Computed values

r2SCAN + T-matrix gives an As interstitial defect (As_i) in c-boron nitride (defect charge of -1) (remark: not checked against measurements; the defect's scattering is probably a little low; a weak resonance can come from the cell's size) a phonon-scattering resonance frequency f_res of 7.8 THz.

ωB97X-D3(BJ) gives gaseous RhO(OH)⁺ (doublet, cation of: hydroxooxorhodium) a center-to-ligand d_min(Rh–O) of 1.620 Å, a center-to-ligand d_max(Rh–O) of 1.795 Å and an O–Rh–O valence angle of 145 °.

RPBE//rev-vdW-DF2 gives Mo/N-terminated β-Mo2N(001) with adsorbed Mo(NH)(PF3)2 (remark: the same calculation in rev-vdW-DF2 missed its lab check) a formation energy referenced to solid Mo and gas-phase HF, PH3, NH3 and H2 of -2.57 eV.

DFT (PBEsol) gives a single Cu adatom on α-cristobalite SiO2(101) with 4.9 Si-H per nm² (before reaction with the surface) (remark: the same calculation in r2SCAN+rVV10 missed its lab check) a −E_ads, relative to the free atom (positive for stable adsorption) of 0.22 eV.

r2SCAN + a Boltzmann size-effect model gives 211 MAX phase Ti2AlC ((10-11) surface orientation, [-12-10] transport direction, no grain boundaries, purely diffuse surface scattering) (remark: not checked against measurements; its bulk resistivity comes from a calculation that missed its lab check) a resistivity of a 5 nm wide square wire at 295 K of 28.3 micro-ohm cm, a resistivity of a 10 nm wide square wire at 295 K of 18.1 micro-ohm cm and a resistivity of a 20 nm wide square wire at 295 K of 12.9 micro-ohm cm.

B2GP-PLYP-D3(BJ)//ωB97X-D3(BJ) predicts that the gas-phase dissociative electron attachment e⁻ + WOS → WS⁻ + O (remark: not checked against measurements; a ground state's spin is unsure; spin-contaminated) has a 0 K thermochemical limit for the reaction of 5.82 eV.

PBEsol + Boltzmann transport predicts that C54 TiSi2 in Fddd (with a the shortest axis and c the longest) (remark: the same calculation in r2SCAN missed its lab check) has an a-axis phonon-limited resistivity at 295 K of 9.80 micro-ohm cm, a b-axis phonon-limited resistivity at 295 K of 11.0 micro-ohm cm, a c-axis phonon-limited resistivity at 295 K of 11.2 micro-ohm cm and a direction-averaged phonon-limited resistivity at 295 K of 10.6 micro-ohm cm.

RPBE predicts that a Ru atom occupying an Al lattice site (RuAl) in Mo3Al in Pm-3n (remark: not checked against measurements) has an E_f − E_f,min for Ru sites, Mo-rich limit bounded by zero native defect formation energy of 0.00 eV, an E_f − E_f,min for Ru sites, Al-rich limit bounded by zero native defect formation energy of 2.22 eV and an E_f − E_f,min for Ru sites at mid-range chemical potentials of 0.96 eV.

HSE06 on r2SCAN geometries gives a Ga atom (with a share of the trapped electrons; neighbours O at 1.87, 1.90 and 1.91 Å; nearest metal Ga at 2.49 Å; 4.19 Å from the defect) at interstitial H (charge -1; as a hydroxyl; nearest metals Zn at 2.3 Å, Ga at 2.4 Å, Ga at 2.4 Å, In at 2.8 Å and In at 3.2 Å) in amorphous In-Ga-Zn-O (In:Ga:Zn = 1:3:2) (remark: such values missed their lab check; a learned potential made the glass; metals trap two of the electrons, and in HSE06 such forms are almost never as stable as charge +1; includes a lasting rearrangement of the glass) a ⁷¹Ga C_Q of -21.5 MHz and a quadrupole asymmetry parameter η of 0.50.

DFT (PBEsol) gives a Mg atom occupying a Sc lattice site (MgSc) in Al3Sc (scandium trialuminide) in Pm-3m (remark: not checked against measurements) an E_f − E_f,min for Mg sites, Al-rich limit bounded by zero native defect formation energy of 0.00 eV, an E_f − E_f,min for Mg sites, Sc-rich limit bounded by zero native defect formation energy of 2.53 eV and an E_f − E_f,min for Mg sites at mid-range chemical potentials of 0.85 eV.

PBEsol ΔSCF on r2SCAN geometries predicts that an O atom (bonded to 1 W at 2.05 Å and 2 Zr at 2.14 to 2.19 Å; 2.6 Å from the defect's centre; 2.0 Å into the orthorhombic Hf0.5Zr0.5O2 from the electrode's outer plane that the polarization points towards) at H on O's site (1.1 Å outside the electrode's outer plane that the polarization points towards) in a stack of metal–insulator–metal stack of o-Hf0.5Zr0.5O2 and two W(001) contacts, enriched in oxygen by 6.0 atoms per nm² (remark: atoms' shifts narrowly missed their lab check; one small model of the interface; the stack has a lower, rebuilt form; includes a wider rearrangement of the stack; the shift's zero is unsure by a few tenths of an eV) has a core-level O 1s binding-energy shift (relative to the mean line 3 to 5.5 Å from the metal in the orthorhombic Hf0.5Zr0.5O2 without the defect) of -0.28 eV, an initial-state part of the O 1s shift (relative to the mean line 3 to 5.5 Å from the metal in the orthorhombic Hf0.5Zr0.5O2 without the defect) of 0.44 eV and a final-state (screening) part of the O 1s shift (relative to the mean line 3 to 5.5 Å from the metal in the orthorhombic Hf0.5Zr0.5O2 without the defect) of -0.72 eV.

HSE06 on r2SCAN+rVV10 geometries gives perovskite-type SrTiO3 with 2 Er on the Ti sublattice and 1 vacancy on the O sublattice per 4 formula units (lowest in energy of the configurations tested, no applied stress, space group Pm) (remark: not checked against measurements; 4f levels left out) a computed E_g of 4.06 eV.

PBE0-D3(BJ)/SMD//B3LYP-D4 gives Y-O bond breaking by HF(aq) plus H3O⁺(aq) in Y2O3 modeled as an Y(OH)F(H2O)-OY(OH)2(H2O) cluster (3 extra explicit H2O, [preassociated etchant] = 1 M, via initial coordination of the entering group to the metal) (remark: this method missed its lab check; in ωB97M-V/SMD it lies below a neighboring minimum, so is no barrier from that side; includes the metal's uptake of water; the metal may hold too few waters; forms with a further bridge, which can be much lower, were left out) a ΔG of TS2 vs. separated reactants (Y–O cleavage, 25 °C) of -166.3 kJ/mol.

ωB97M-V//ωB97X-D3(BJ) predicts that the gas-phase formation of Ti(SiH3)Cl3 and CH4 from Ti(CH3)Cl3 and SiH4 by silylation (remark: not checked against measurements) has an enthalpy change from reactants to products at 298 K of -1.2 kJ/mol, a reaction Gibbs energy Δ_rG at 100 °C and 1 bar of -1.0 kJ/mol, a reaction Gibbs energy Δ_rG at 200 °C and 1 bar of -0.2 kJ/mol, a reaction Gibbs energy Δ_rG at 300 °C and 1 bar of 0.9 kJ/mol and a reaction Gibbs energy Δ_rG at 400 °C and 1 bar of 2.1 kJ/mol.

DFT (PBEsol) gives HfRhSn in P-62c (r2SCAN-optimized geometry) an average carrier speed at the Fermi level of 2.62 ×10⁵ m/s.

rev-vdW-DF2//r2SCAN+rVV10 gives the reaction Hf(OiPr)4 → C12H27HfO4* + H* (by C-H scission; Hf(OiPr)4 = tetraisopropoxohafnium) on clean (0001) facet of Ru (slab cell with a surface area of 1.57 nm²) (remark: r2SCAN+rVV10 missed its lab check on barriers) an activation energy from the adsorbed state of 0.66 eV and a transition-state energy relative to the separated reactants of -2.05 eV.

r2SCAN+rVV10 gives P21/c ZrO2 with 12.5% of the cations replaced by La and 12.5% by Ta (fully relaxed, single Zr24La4Ta4O64 SQS) a mean atomic charge of La from Bader analysis of 2.13 e, a mean atomic charge of Zr from Bader analysis of 2.68 e, a mean atomic charge of Ta from Bader analysis of 3.02 e and a mean atomic charge of O from Bader analysis of -1.33 e.

ωB97M(2) with measured sublimation enthalpies predicts that the reaction Mo((CH3)3CN)2(N(CH3)2)2(g) + 8 CH3OH(g) → Mo(s) + 2 HN(CH3)2(g) + 8 HCHO(g) + N2(g) + 8 CH4(g) (remark: the same calculation in ωB97M-V missed its lab check) has an enthalpy of reaction at 298 K of 2.21 eV.

detailed balance with unit sticking on r2SCAN+rVV10//rev-vdW-DF2 gives Rh(EtCp)(chd) adsorbed on Rh(111) (chd: 1,3-cyclohexadiene) (remark: the same calculation in rev-vdW-DF2 missed its lab check on binding energies; the slab's lower magnetic state isn't used) a log10 of the rate constant for desorption in s⁻¹ at 200 °C of -2.6, a log10 of the rate constant for desorption in s⁻¹ at 300 °C of 0.9 and a log10 of the rate constant for desorption in s⁻¹ at 400 °C of 3.3.

r2SCAN meta-GGA gives an O atom (bonded to 4 In; 3.05 Å from the defect) at an O vacancy holding one H (charge -1; as H on metal; the missing O was bonded to 2 In, 1 Ga and 1 Zn; nearest metals Zn at 1.9 Å, Ga at 2.0 Å, In at 2.6 Å, In at 2.8 Å and Ga at 3.2 Å) in low-density non-crystalline InGaZnO4 (mass density 5.53 g/cm³) (remark: such values missed their lab check; a learned potential made the glass; metals trap two of the electrons, and in HSE06 such forms are almost never as stable as charge +1) a C_Q (e²qQ/h) of ¹⁷O of 1.87 MHz and a quadrupole asymmetry parameter η of 0.44.

r2SCAN+rVV10//rev-vdW-DF2 gives the dissociation of Si3H8* into SiH3SiH2SiH2* and H* on the Si-terminated CoSi2(111) surface precovered with 16.1 Si atoms/nm² (lateral cell area: 1.12 nm²) (remark: the same calculation in rev-vdW-DF2 missed its lab check on clean surfaces' barriers; the clean surface's value is doubtful) a transition-state destabilization relative to the clean surface, both energies referenced to the gas (positive = less stable) of 0.29 eV.

optB88-vdW//rev-vdW-DF2 predicts that Pt(CH3)2(CO)* → Pt(CH3)2* + CO* on Si-terminated PtSi(011) (lattice parameters b < a < c) (remark: the same calculation in rev-vdW-DF2 missed its lab check) has a transition-state energy relative to the adsorbed reactant of 0.33 eV.

PW6B95-D3(BJ)//ωB97X-D3(BJ) gives the TiF4···SiF2 reactant complex on the gas-phase insertion pathway to Ti(SiF3)F3 (spin-zero state) (remark: not checked against measurements) a H_rel (298 K, separated reactants as zero) of -26.4 kJ/mol.

r2SCAN+rVV10 predicts that a rutile TiO2/GeO2 (110) superlattice (3 and 1 cation planes in turn, stress-free, space group Pmmm) (remark: not checked against measurements) has an effective number of nearest neighbors around Ge of 6, a greatest distance of any Ge atom from its ideal site of 0.00 Å and a greatest distance of any O atom from its ideal site of 0.06 Å.